{"compound": "oxygen interstitial defect in amorphous In-Ga-Zn oxide of metal composition In:Ga:Zn = 2:1:3", "system": "mean of the values at the individual sites", "method": "HISS + transition-state theory with r2SCAN prefactors", "remark": "a learned potential made the glass; not checked against measurements; it may sooner change its charge at some sites; a lower hop is often missed", "log10 of the lowest-barrier hop's rate per second (charge -2, the spare oxide ion moves on, at 100 °C)": -0.9, "log10 of the lowest-barrier hop's rate per second (charge -2, the spare oxide ion moves on, at 250 °C)": 3.1, "log10 of the lowest-barrier hop's rate per second (charge -2, the spare oxide ion moves on, at 400 °C)": 5.3}
{"compound": "H at an interstitial site in amorphous Ga-Sn oxide (Ga:Sn = 1:1 at. ratio)", "system": "mean of the values at the individual sites", "method": "HISS + transition-state theory with r2SCAN prefactors", "remark": "a learned potential made the glass; not checked against measurements", "log10 of the lowest-barrier hop's rate per second (charge +1, the proton moves to another O, at 100 °C)": 4.1, "log10 of the lowest-barrier hop's rate per second (charge +1, the proton moves to another O, at 250 °C)": 6.6, "log10 of the lowest-barrier hop's rate per second (charge +1, the proton moves to another O, at 400 °C)": 8.0}
{"compound": "missing oxygen atom in amorphous In-Zn oxide with an In-to-Zn atomic ratio of 1:3", "system": "mean of the values at the individual sites", "method": "r2SCAN + transition-state theory", "remark": "a learned potential made the glass; not checked against measurements", "log10 of the lowest-barrier hop's rate per second (charge +2, the vacancy moves, at 100 °C)": 5.3}
{"compound": "hydrogen–vacancy complex (one H in V_O) in low-density amorphous InGaZnO4 with ρ = 5.24 g/cm³", "system": "mean of the values at the individual sites", "method": "r2SCAN + transition-state theory", "remark": "a learned potential made the glass; not checked against measurements", "log10 of the lowest-barrier hop's rate per second (charge +1, H moves among the metals, at 250 °C)": 0.9}
{"compound": "O at an interstitial site in amorphous In-Ga oxide (In:Ga = 1:2 at. ratio)", "system": "mean of the values at the individual sites", "method": "HISS + transition-state theory with r2SCAN prefactors", "remark": "a learned potential made the glass; not checked against measurements; it may sooner change its charge at some sites; a lower hop is often missed", "log10 of the lowest-barrier hop's rate per second (charge -2, the spare oxide ion moves on, at 100 °C)": -2.3, "log10 of the lowest-barrier hop's rate per second (charge -2, the spare oxide ion moves on, at 250 °C)": 2.2, "log10 of the lowest-barrier hop's rate per second (charge -2, the spare oxide ion moves on, at 400 °C)": 4.7}
{"compound": "interstitial H in amorphous In-Ga-Zn oxide (In:Ga:Zn = 1:1:2)", "system": "mean over sites", "method": "HSE06 + transition-state theory with r2SCAN prefactors", "remark": "a learned potential made the glass; not checked against measurements; in r2SCAN it would probably ionise first at some sites", "log10 of the lowest-barrier hop's rate per second (charge -1, H moves among the metals, at 100 °C)": 2.8}
{"compound": "interstitial H in amorphous In-Si oxide (In:Si = 5:1)", "system": "mean over sites", "method": "DD-PBE0 + transition-state theory with r2SCAN prefactors", "remark": "a learned potential made the glass; not checked against measurements", "log10 of the lowest-barrier hop's rate per second (charge +1, the proton moves to another O, at 100 °C)": 4.6, "log10 of the lowest-barrier hop's rate per second (charge +1, the proton moves to another O, at 250 °C)": 7.0, "log10 of the lowest-barrier hop's rate per second (charge +1, the proton moves to another O, at 400 °C)": 8.4}